When PdSc4Zr (space group P4/mmm) is calculated with DFT (r2SCAN), the electron count per formula unit in the interstitial region is 0.22.

We ran DFT (r2SCAN) on MgTi2Pt2 (space group P4/mbm) and found that its electron count per formula unit in the interstitial region is 0.03.

We ran r²SCAN+rVV10 on B2Ca2FeRu (space group P-4m2) and found that its electron count per formula unit in the interstitial region is 0.40.

We ran DFT (r2SCAN) on Ca8PZn2 (space group C2/m) and found that its electron count per formula unit in the interstitial region is 0.42.